Calculated properties

amorphous In-Ga-Zn oxide (In:Ga:Zn = 1:4:1), O atom (bonded to 2 In, 1 Ga and 1 Zn; to 1 In, 1 Ga and 1 Zn without the defect; 3.90 Å from the defect) at an O vacancy holding one H (charge -1; as H on metal; the missing O was bonded to 2 Ga; nearest metals Ga at 1.9 Å, Ga at 2.3 Å, Zn at 2.6 Å, Ga at 2.9 Å and Zn at 3.0 Å) by LAK on r2SCAN geometries (remark: such values missed their lab check; a learned potential made the glass; metals trap two of the electrons, and in HSE06 such forms are almost never as stable as charge +1; the sign means little, as η is near 1) → ¹⁷O quadrupolar coupling constant C_Q -3.30 MHz
amorphous In-Ga-Zn-O (In:Ga:Zn = 2:3:1), O atom (bonded to 1 In and 3 Ga; 3.67 Å from the defect) at an O vacancy (charge +2; the missing O was bonded to 2 In, 1 Ga and 1 Zn; nearest metals In at 2.1 Å, Ga at 2.2 Å, In at 2.3 Å, Zn at 2.6 Å and In at 3.2 Å) by LAK on r2SCAN geometries (remark: such values missed their lab check; a learned potential made the glass) → ¹⁷O quadrupolar coupling constant C_Q 1.84 MHz